TlPd3O4 (Fm-3m): calculated and measured properties

Density
- expt.: 8.83 g/cm³ (cubic, calculated from lattice constant, X-ray density)
- expt.: 8.74 g/cm³ (cubic)
- calculated, r2SCAN+rVV10: 8.86 g/cm³
- calculated, r2SCAN: 8.77 g/cm³
- calculated, PBE: 8.5 g/cm³